[DFT (r2SCAN)] o-HfO2 (No. 29), Mg_Hf-Y_Hf associate, in its lowest form at each charge (remark: not checked against measurements): minimum principal component of the elastic dipole tensor, charge state -1, Fermi level at the valence band maximum (positive for expansion) = -0.6 eV, middle eigenvalue of the elastic dipole tensor, charge state -1, E_F at the valence band maximum (positive for lattice expansion) = 14.7 eV, most positive principal value of the elastic dipole tensor for charge state -1, Fermi level pinned at the VBM (positive for an expansive defect) = 17.8 eV
[hybrid DFT (HSE06)] cubic Y2O3, Ca_Y-N_O associate, in its lowest form at each charge (remark: the supercell may bias an open shell's anisotropy; not checked against measurements): minimum principal component of the elastic dipole tensor, charge state -1, Fermi level at the valence band maximum (positive for expansion) = 4.4 eV, middle eigenvalue of the elastic dipole tensor, charge state -1, E_F at the valence band maximum (positive for lattice expansion) = 5.7 eV, most positive principal value of the elastic dipole tensor for charge state -1, Fermi level pinned at the VBM (positive for an expansive defect) = 8.1 eV